Simulation summary

* K$_2$CoO$_3$ (Cmcm, orthorhombic): r²SCAN+U formation energy -1.40 eV/atom